{"compound": "bare W(110) surface", "system": "reaction Hf(NMe2)4 → C8H23HfN4* + H* (by C-H scission; Hf(NMe2)4 = tetrakis(dimethylamido)hafnium) at a full inhibitor layer of trimethoxy(phenyl)silane (bound by SiPh(OMe)3 → SiC9H13O3* + ½ H2; 1.3 per nm²), less one molecule per cell,, surface cell area 1.48 nm²", "method": "r²SCAN+rVV10", "transition-state C–H distance (reacting atoms) [Å]": 1.47, "transition-state H–W distance (reacting atoms) [Å]": 2.96, "transition-state C–W distance (reacting atoms) [Å]": 2.91}
{"compound": "bare Ru(0001) surface", "system": "reaction Ru(EtCp)(dmpd) → C14H19Ru* + H* (by C-H scission; Ru(EtCp)(dmpd) = (2,4-dimethylpentadienyl)(ethylcyclopentadienyl)ruthenium) at a full inhibitor layer of butanal (bound by butanal → C4H7O* + ½ H2; 3.8 per nm²), surface cell area 1.57 nm²", "method": "r²SCAN+rVV10", "transition-state C–H distance (reacting atoms) [Å]": 1.84, "transition-state H–Ru distance (reacting atoms) [Å]": 1.66, "transition-state C–Ru distance (reacting atoms) [Å]": 2.45}